Calculated properties

Crystal, Symmetry, Functional, Magnetic moment on the manganese atom [μ_B], Magnetic moment on the vanadium atom [μ_B]
manganese vanadium telluride MnV2Te4, "C2/m, no. 12", r2SCAN meta-GGA, 4.30, 2.23